Calculated properties

crystal	space group	method	result
intermetallic NiPd₆Sn	P4/mmm	PBEsol	magnetic moment per atom 0.0 Bohr magnetons per atom
Li₂HfTeO₆	Pnn2	r2SCAN+rVV10	E_f -2.4 eV/atom
Ba₄Be₃Si₂₀ (barium beryllium silicide)	Pm3̄n	r2SCAN	E_f -0.2 eV/atom
Ba₂SrNb₂As₄ (barium strontium niobium arsenide)	Pmn2₁	r2SCAN	magnetic moment per atom 0.0 Bohr magnetons per atom